Calculated properties

| Crystal | Symmetry | Theory | Spin moment of Ti [μB] | Spin moment of Ni [μB] |
|---|---|---|---|---|
| B2 TiNi | Pm3̄m | RPBE | 0.00 | 0.00 |